Q: What does HSE06 on r2SCAN+rVV10 geometries give for layered hexagonal (held flat) GaN with Dy on 4.17% of the cation sites (stress-free, one quasi-random Ga46Dy2N48 cell) (remark: not checked against measurements)?
A: The E − Ewz is 457.8 meV per formula unit.

Task: estimate the r2SCAN+rVV10 result for boron and yttrium co-doped zinc blende AlN, 8.33 at.% B and 8.33 at.% Y on the cation sublattice (cell and ions relaxed to zero stress, single Al40B4Y4N48 SQS cell) (remark: not checked against measurements).
Answer: E − Ewz 51.6 meV per formula unit

Task: estimate the PBEsol result for gallium and gadolinium co-doped zinc blende AlN, 12.5 at.% Ga and 12.5 at.% Gd on the cation sublattice (cell and ions relaxed to zero stress, single Al36Ga6Gd6N48 SQS cell) (remark: not checked against measurements).
Answer: E − Ewz 39.1 meV per formula unit

Q: What does LDA give for rock salt AlN with Li on 12.5% of the cation sites and Ta on 12.5% of the cation sites (stress-free, one quasi-random Al36Li6Ta6N48 cell) (remark: the same calculation in r2SCAN+rVV10 missed its lab check)?
A: The E − Ewz is -81.6 meV per formula unit.

Task: estimate the r2SCAN result for B1-phase AlN with Zn occupying 8.33% and Ge occupying 8.33% of cation sites (cell and ions relaxed to zero stress, single Al40Zn4Ge4N48 SQS cell) (remark: the same calculation in r2SCAN+rVV10 missed its lab check).
Answer: E − Ewz 438.9 meV per formula unit

Task: estimate the r2SCAN+rVV10 result for zinc blende GaN with Zn on 37.5% of the cation sites and Mo on 12.5% of the cation sites (stress-free, one quasi-random Ga24Zn18Mo6N48 cell) (remark: not checked against measurements; a structure wasn't relaxed in its final electronic state; a structure has almost no gap, so the k-mesh may be too coarse; sensitive to the k-mesh or electronic state).
Answer: E − Ewz -42.7 meV per formula unit

Task: estimate the PBEsol result for Li/P co-substituted AlN in the layered hexagonal phase, kept flat, with cation-site fractions of 12.5% and 12.5%, respectively (cell and ions relaxed to zero stress, single Al36Li6P6N48 SQS cell) (remark: not checked against measurements).
Answer: E − Ewz 128.5 meV per formula unit

Task: estimate the PBEsol result for Be/Ge co-substituted AlN in the layered hexagonal phase, kept flat, with cation-site fractions of 4.17% and 4.17%, respectively (cell and ions relaxed to zero stress, single Al44Be2Ge2N48 SQS cell) (remark: not checked against measurements).
Answer: E − Ewz 212.7 meV per formula unit

Task: estimate the r2SCAN+rVV10 result for zincblende Zn0.67Mg0.33O with 12.5% In and 6.25% charge-compensating vacancies on the cation sublattice (cell and ions relaxed to zero stress, single Zn23Mg16In6O48 SQS cell) (remark: not checked against measurements).
Answer: E − Ewz 38.2 meV per formula unit

Task: estimate the PBEsol result for beryllium and titanium co-doped zinc blende GaN, 16.7 at.% Be and 16.7 at.% Ti on the cation sublattice (cell and ions relaxed to zero stress, single Ga32Be8Ti8N48 SQS cell) (remark: not checked against measurements).
Answer: E − Ewz 3.8 meV per formula unit

Q: What does HSE06 on r2SCAN+rVV10 geometries give for zinc and tungsten co-doped zinc blende GaN, 6.25 at.% Zn and 2.08 at.% W on the cation sublattice (cell and ions relaxed to zero stress, single Ga44Zn3WN48 SQS cell) (remark: not checked against measurements)?
A: The E − Ewz is 8.1 meV per formula unit.

Task: estimate the r2SCAN+rVV10 result for planar-constrained hexagonal h-ZnO with 4.17% of the cations replaced by Co (cell and ions relaxed to zero stress, single Zn46Co2O48 SQS cell) (remark: not checked against measurements; a structure has almost no gap, so the k-mesh may be too coarse).
Answer: E − Ewz 107.9 meV per formula unit

Q: What does LDA give for ZnS in the layered hexagonal phase, with the layers constrained to be flat (fully relaxed cell) (remark: not checked against measurements)?
A: The E − Ewz is 361.6 meV per formula unit.

Q: What does HSE06 on r2SCAN+rVV10 geometries give for rock salt AlN with Li on 8.33% of the cation sites and Ti on 16.7% of the cation sites (stress-free, one quasi-random Al36Ti8Li4N48 cell) (remark: the same calculation in r2SCAN+rVV10 missed its lab check)?
A: The E − Ewz is 115.4 meV per formula unit.

Q: What does LDA give for Hf-doped layered hexagonal ZnO with charge-compensating cation vacancies (Hf on 4.17%, vacancies on 4.17% of cation sites), layers held flat (cell and ions relaxed to zero stress, single Zn44Hf2O48 SQS cell) (remark: not checked against measurements)?
A: The E − Ewz is 84.5 meV per formula unit.

Q: What does PBEsol give for rock salt AlN with Li on 12.5% of the cation sites and Hf on 25% of the cation sites (stress-free, one quasi-random Al30Hf12Li6N48 cell) (remark: the same calculation in r2SCAN+rVV10 missed its lab check)?
A: The E − Ewz is 4.5 meV per formula unit.

Task: estimate the PBEsol result for zinc blende ZnO with Co on 16.7% of the cation sites (stress-free, one quasi-random Zn40Co8O48 cell) (remark: not checked against measurements; a structure has almost no gap, so the k-mesh may be too coarse; an electronic state is unsure).
Answer: E − Ewz 6.5 meV per formula unit

Q: What does PBEsol give for layered hexagonal (held flat) Zn0.67Mg0.33O with Ca on 16.7% of the cation sites (stress-free, one quasi-random Zn24Mg16Ca8O48 cell) (remark: not checked against measurements)?
A: The E − Ewz is 22.3 meV per formula unit.

Task: estimate the LDA result for zinc blende Zn0.67Mg0.33O with La on 4.17% of the cation sites and compensating vacancies on 2.08% of the cation sites (stress-free, one quasi-random Zn29Mg16La2O48 cell) (remark: not checked against measurements).
Answer: E − Ewz 35.1 meV per formula unit

Q: What does LDA give for Se-substituted zinc blende ZnO (8.33% of anion sites) (relaxed lattice, Zn48O44Se4 simulation cell) (remark: not checked against measurements)?
A: The E − Ewz is 17.1 meV per formula unit.

Q: What does LDA give for cubic zinc-blende ZnS with 16.7% of the cations substituted by Mg (cell and ions relaxed to zero stress, single Zn40Mg8S48 SQS cell) (remark: not checked against measurements)?
A: The E − Ewz is -3.6 meV per formula unit.

Q: What does PBEsol give for Be/Ge co-substituted GaN in the layered hexagonal phase, kept flat, with cation-site fractions of 8.33% and 8.33%, respectively (cell and ions relaxed to zero stress, single Ga40Be4Ge4N48 SQS cell) (remark: not checked against measurements)?
A: The E − Ewz is 431.3 meV per formula unit.

Q: What does PBEsol give for B1-phase AlN with Be occupying 25% and Ti occupying 25% of cation sites (cell and ions relaxed to zero stress, single Al24Be12Ti12N48 SQS cell) (remark: the same calculation in r2SCAN+rVV10 missed its lab check)?
A: The E − Ewz is 127.7 meV per formula unit.

Q: What does PBEsol give for zinc blende AlN with Sr on 4.17% of the cation sites and Ti on 4.17% of the cation sites (stress-free, one quasi-random Al44Sr2Ti2N48 cell) (remark: not checked against measurements)?
A: The E − Ewz is 65.9 meV per formula unit.